hexagonal zinc(II) sulfide(10-10), 6.6 Å thick film by PBE+D3 → ionization energy 5.93 eV; vs measured: ZnS (phase not stated): ionisation energy 7.5 eV (photothreshold)
aluminium arsenide (AlAs), (110) facet, 18.1 Å thick film by DFT (PBE) → ionization energy 5.19 eV; vs measured: AlAs (F-43m): ionisation energy 6 eV
Mo2S3Se, sheet by DFT (r2SCAN) (remark: doubtful) → ionization energy 5.74 eV
InGaO$_3$(11-20) in R3c, 10.5 Å thick film by HSE06@PBE → ionization energy 8.31 eV
In6Te3Se2S, sheet by LAK (remark: doubtful) → ionization energy 5.85 eV
Al2SeS in R3m, sheet, 2 layers by DFT (LDA) (remark: doubtful) → ionization energy 5.96 eV
In5P4As in I-4m2, (100) surface, 4.2 Å film by DFT (LDA) → ionization energy 5.46 eV
CuPt-ordered Ga2PAs in R3m, (11-20) surface, 8.0 Å film by PBE+D3(BJ)+SOC → ionization energy 5.17 eV
scandium orthotantalate (ScTaO$_4$) in C2/m, (001) facet, 19.5 Å thick film by DFT (PBEsol) → ionization energy 6.75 eV
SiGe5C6 in P31m, (10-10) surface, 9.5 Å film by rVV10 → ionization energy 4.65 eV
PbSbS2Br in C2/m, (100) surface, 20.5 Å film by DFT (PBE) → ionization energy 5.00 eV
MoSeTe in P6$_3$mc, sheet, 1-layer by PBE0 (remark: doubtful) → ionization energy 5.46 eV
SbAsP$_2$ in P1, sheet, 2L by r2SCAN+D3(BJ) (remark: doubtful) → ionization energy 3.75 eV
magnesia (MgO) in F-43m, (110) facet, 6.5 Å thick film by DFT (r2SCAN) → ionization energy 5.80 eV; vs measured: MgO (Fm-3m): ionisation energy 6.7 eV (MIES)
lead diiodide (PbI$_2$) in Cmce, sheet, 2L by DFT (LDA) → ionization energy 6.44 eV
Al2TeSe, sheet by DFT (PBE) (remark: doubtful) → ionization energy 5.33 eV